Computed values

DFT-r2SCAN predicts that a Fe substitutional on Ga in beta-gallium(II) sulfide (1 in 16) (remark: doubtful: it includes the strain energy of another functional's geometry) has a substitution energy E_sub of 1.69 eV.
PET-OMat-S (machine-learned potential) gives an As substitutional on S in CuSrSF (#129) (1 in 8) a substitution energy E_sub of 1.51 eV.
DFT-r2SCAN gives Sb substituting for Si (site 2 of 2) in MgHgSi2As4 (I-4) (1 in 16) (remark: doubtful: the k-mesh, or the interpolation on it, may be too coarse) a substitution energy E_sub of 1.48 eV.
DFT-HSE06 gives a La substitutional on Ba in BaI2O6 (#15) (1 in 4) (remark: doubtful: it includes the strain energy of another functional's geometry) a substitution energy E_sub of 0.36 eV.
DFT-r2SCAN predicts that Cd substituting for Cu in PdCuF6 (R-3) (1 in 4) has a substitution energy E_sub of -1.83 eV.
DFT-HSE06 predicts that a W substitutional on Cr in A15 Cr3Ge (1 in 24) has a substitution energy E_sub of -0.47 eV.
DFT-r2SCAN predicts that a Zn substitutional on In (site 1 of 2) in ThIn2PbTe4 (thorium indium lead telluride) (#10) (1 in 8) has a substitution energy E_sub of 1.36 eV.
DFT-PBEsol predicts that Sn substituting for Mg in MgIn8 (I4/mmm) (1 in 4) (remark: doubtful) has a substitution energy E_sub of 0.08 eV.